Calculated properties

Crystal  Symmetry  Case  Functional  Remark  Result
Na2Ba2UO2S4  P-1  +3% equibiaxial strain in (001)  r²SCAN  -  d_max from Na to its first coordination shell 2.497 Å
CsNaBi2Ti4O12  Amm2  -0.5% biaxial strain in the (001) plane  HSE  -  d_max from Na to its first coordination shell 2.633 Å; out-of-plane strain ε_⊥ for the (001) orientation 0.586 %
NaTaI6  C2/m  -1% biaxial strain in the (010) plane  HSE06+D3  -  d_max from Na to its first coordination shell 3.321 Å; out-of-plane strain ε_⊥ for the (010) orientation 0.369 %
Na6CdSn2  C2/m  -3% equibiaxial strain in (100)  r²SCAN  doubtful: two programs disagree under PBEsol  d_max from Na to its first coordination shell 3.864 Å